[ωB97X-D3(BJ)] transition state of the gas-phase protolysis Pt(MeCp)(CH3)3 + HCl → Pt(CH3)3Cl + MeCpH, singlet path; MeCpH: 1-methylcyclopentadiene: magnitude of the imaginary frequency = 114 cm-1, total Hirshfeld charge on the first reactant's atoms = 0.00 e
[LAK on r2SCAN geometries] amorphous In-Zn oxide (In:Zn = 1:5), Zn atom (bonded to 4 O; 2.07 Å from the defect) at an O vacancy (charge +2; the missing O was bonded to 4 Zn; nearest metals Zn at 1.9 Å, Zn at 2.0 Å, Zn at 2.1 Å, Zn at 2.5 Å and Zn at 2.9 Å) (remark: such values missed their lab check; a learned potential made the glass): quadrupole coupling C_Q of ⁶⁷Zn = 27.1 MHz
[r2SCAN+rVV10] clean Si0.75Ge0.25(001)-2×1, strained to the lattice of Si (−1.0%), reaction Si2H6(g) → Si2H5* + H* (dissociative adsorption; Si2H5 goes to the Ge atom and H to the Si atom) at the two atoms of one dimer (bare Si and bare Ge), 2.36 nm² cell (remark: one random arrangement of the alloy): zero-point correction to the activation barrier (from the adsorbed state) = -0.02 eV, zero-point correction to the transition-state energy (relative to the separated reactants) = 0.00 eV, zero-point correction to the adsorption energy before reaction = 0.02 eV, zero-point correction to the reaction energy (from the separated reactants to the product) = 0.03 eV
[LAK ΔSCF on r2SCAN geometries] a-InZnO (In:Zn = 5:1), O atom (of a hydroxyl; neighbours In at 2.25 Å (which has 6 O), In at 2.25 Å (6 O), In at 2.45 Å (5 O); H at 0.987 Å; 0.99 Å from the defect) at an O vacancy holding two H (charge +2; as one H on metal and a hydroxyl; the missing O was bonded to 3 In; nearest metals In at 2.1 Å, In at 2.1 Å, In at 2.3 Å, In at 3.4 Å and In at 3.6 Å) (remark: a learned potential made the glass; includes a lasting rearrangement of the glass; without the cell's charged background, about 0.2 eV higher per unit of positive charge): core-level O 1s binding-energy shift (relative to its element's mean in the defect-free film) = 1.39 eV
[r2SCAN+rVV10] α-cristobalite SiO2(101) at a single-silanol coverage of 4.9 groups/nm², etch step (*O)2ZrF2 + HF(g) + H2O(g) → (*O)ZrF3···*OH + H2O(g) (HF adding across the Zr-O back bond, with H2O as the proton's relay; once the site has reacted with 1 HF; Zr in place of the reacting Si atom; the site also has a dative bond to *OH), in-plane cell area of 1.63 nm²: highest occupied level of the slab (after the step, with any gaseous product gone, relative to vacuum) = -8.45 eV, lowest unoccupied level of the slab (after the step, with any gaseous product gone, relative to vacuum) = -2.15 eV, change in the cell's outward dipole (after the step, with any gaseous product gone, from the surface before the step) = -0.08 e Å
[scalar-relativistic CCSD(T)] Li + Ge system (two neutral atoms in free space), most stable electronic state found, E = 0 for the dissociated atoms (remark: not checked against measurements): interaction energy (1.3 Å apart) = 7.046 eV, interaction energy (1.4 Å apart) = 4.912 eV, interaction energy (1.5 Å apart) = 3.101 eV, interaction energy (1.6 Å apart) = 1.613 eV, interaction energy (1.8 Å apart) = -0.272 eV, interaction energy (2 Å apart) = -1.207 eV
[r2SCAN+rVV10] bare TiSi2(001) in the C54 phase, tetrakis(dimethylamido)hafnium adsorbed on a full inhibitor layer of butylphosphonic acid (bound by BuPO3H2 → PC4H10O3* + H*; 3.8 per nm²), supercell area of 1.57 nm² (remark: not checked against measurements; the slab has a lower form): molecular adsorption energy (negative if bound) = -0.85 eV
[rev-vdW-DF2//r2SCAN+rVV10] clean Si(001)-(2×1) apart from the reaction site, reaction SiHCl2* → SiHCl* + Cl* (decomposition of an adsorbed fragment; the group's Cl moves to a surface Si atom that is three or more bonds from its site, and its Si atom bonds to a surface Si atom that is two bonds from its site) at the two atoms of one dimer (Si-SiHCl2 and Si-H), surface supercell of 2.36 nm² (remark: not checked against measurements): reaction energy (to the product, at the best site found) = -0.79 eV
[r2SCAN meta-GGA] Co on an interfacial Si site (coincidence interface, Si-terminated CoSi2(111) / Ta-terminated WC-type TaN(0001)), Si-site antisite (2.5 Å from the interface plane, one per 0.86 nm²), 7:12 commensurate cells, misorientation 10.9°, TaN strains -2.2% and -2.2% (remark: not checked against measurements; an idealized interface, with no sites tried inside the TaN): segregation energy from a substitutional site in bulk CoSi2 (negative if bound) = -0.19 eV
[DFT (PBEsol)] wurtzite-phase Zn0.67Mg0.33O in which sulfur occupies 4.17% of the anion positions, no applied stress, one SQS realization with cell contents Zn32Mg16O46S2 (remark: not checked against measurements): electromechanical coupling kt² = 11.3 %
[DFT-LDA] GaN (wurtzite), In content 33.3% of cation sites, (0001) epitaxial film, +3% biaxial strain, alloy modeled by one Ga32In16N48 SQS (remark: the same calculation in r2SCAN+rVV10 missed its lab check): optical permittivity perpendicular to c = 6.95, optical permittivity along c = 7.01
[DFT-LDA] wurtzite-type AlN with beryllium substituted on 16.7% and silicon on 16.7% of the cation sites, no applied stress, one SQS realization with cell contents Al32Be8Si8N48: longitudinal sound speed along c at open circuit = 11.04 km/s
[CCSD(T)//ωB97X-D3(BJ)] the gas-phase silylation TiCpCl3 + SiH4 → Ti(SiH3)Cl3 + CpH (remark: not checked against measurements): reaction enthalpy at 298 K = 194.6 kJ/mol
[r2SCAN on r2SCAN+rVV10 geometries] Si0.5Ge0.5(100) with Si–OH and Ge–H on every dimer, alternating sides along the dimer row, Hf atom (in Cl3Hf; bonded to 3 Cl, and to O of the surface) of the adsorbed product of the step O-H* + HfCl4 → O-HfCl3* + HCl, at a coverage of 0.82/nm² (remark: one random arrangement of the alloy; the product may have lower forms; less sure, as electrons probably drifted into a level that the hole pulls down): Bader charge of Hf (with the core hole, counting its charge) = 2.36 e, adsorbate's gain of Bader electrons with the core hole (which overstates the charge transfer) = 0.48
[ωB97M-V/SMD//B3LYP-D4] aqueous cleavage of the Si-Ge bond of Si(OSiH3)(GeH3)2-GeH3 (a cluster model of SiGe under its native oxide) by water, +3 explicit H2O, pure H2O, direct, no adduct (remark: this method missed its lab check; the change with temperature is unreliable; ωB97M-V's barriers for Ge and SiGe are far above those from measured etch rates): Gibbs energy barrier at 80 °C (largest rise from the reactants or any minimum reached first) = 95.2 kJ/mol, log10 of the Eyring rate per bond in s⁻¹ (80 °C, in pure water) = -1.2, Gibbs energy barrier at 160 °C (largest rise from the reactants or any minimum reached first) = 108.3 kJ/mol, log10 of the Eyring rate per bond in s⁻¹ (160 °C, in pure water) = -0.1
[RPBE//rev-vdW-DF2] loss of one Cl atom from adsorbed SiCl3I to the surface, forming SiCl2I* and Cl*, on Si-terminated TaSi2(10-12) (remark: the reactant is unbound in this method, so this means little): activation barrier from the adsorbed reactant = 0.69 eV
[r2SCAN+rVV10] Mn_6 on single-layer WS2, most stable isomer lying flat on the surface (remark: the flat form isn't level): shortest Mn-Mn distance within the cluster = 2.67 Å, shortest distance to a surface S atom = 2.41 Å, net Bader charge on the cluster = 2.23 e, net Hirshfeld spin moment on the cluster = 0.2 μB, adhesion energy against the free cluster frozen in this shape (positive if bound) = 3.55 eV
[PBE0-D3(BJ)] gas-phase reaction Pt(CO)3(py) → Pt(CO)3 + pyridine, py: pyridine (remark: not checked against measurements): bond dissociation enthalpy at 298 K = 25.6 kJ/mol, reaction entropy at 298 K and 1 bar = 138 J/(mol K)
[DFT (PBEsol)] hydroxylated monoclinic HfO2(-111) with terminal and bridging OH densities of 2.3 and 2.3 nm⁻² respectively, band of the antisymmetric Hf-O stretch of O bonded to three Hf (mixed with the skeletal bend at Hf bonded to Cl and six O; one mode per cell) at the reacting site before the step O-H* + O-HfCl3* → (O)2HfCl2* + HCl (earlier: HfCl4 binds at O-H and loses Cl as HCl), simulation cell of 1.3 nm² (remark: not checked against measurements): infrared intensity (per cell, field normal to the surface) = 80 km/mol
[RPBE] Si dangling bond (backed by two O and one Ge) near the interface of SiO2 on Ge(001), 1.1 Å into the amorphous SiO2 from interface 2, total charge 0, reaction: Si• + H2O → Si-OH + H (remark: one path at one site in one model; the released atom ends up bonded, not free; not checked against measurements): energy of the final state relative to the neutral dangling bond alone and H2O in the gas = -0.06 eV
[r2SCAN+rVV10] single Pd atom adsorbed on graphene, not reacted with the substrate (remark: this method missed its lab check): binding energy against the free atom (positive if bound) = 1.51 eV
[ωB97M-V/SMD//B3LYP-D4] first transition state in the aqueous oxidation of the Si-Si bond of SiH(OSiH3)(SiH3)-SiH3 (a cluster model of silicon's native oxide) by H2O2, 3 further explicit waters, etchant at 1 mol/L, multistep oxidation; at this point: Si-O forms and 2 H transfers: Si-Si Wiberg bond order (bond to the leaving group) = 0.93, intrinsic atomic orbital charge on the central Si = 0.71 e, intrinsic atomic orbital charge on the leaving Si = 0.33 e, Si-O Wiberg bond order (forming bond) = 0.38
[HSE06 hybrid DFT] α-alumina, N_O–N_O pair, most stable geometry for each charge state (remark: the supercell may bias an open shell's anisotropy; not checked against measurements): lowest principal value of the elastic dipole (positive if it expands the crystal) (charge +1, Fermi level at the valence band top) = 0.7 eV, middle principal value of the elastic dipole (positive if it expands the crystal) (charge +1, Fermi level at the valence band top) = 8.8 eV, highest principal value of the elastic dipole (positive if it expands the crystal) (charge +1, Fermi level at the valence band top) = 17.0 eV
[RPBE] asymmetric (0 0 1)/(-7 7 2) boundary in a 78.6° [110] tilt bicrystal of CsCl-type NiAl (remark: not checked against measurements): grain boundary energy = 0.96 J/m²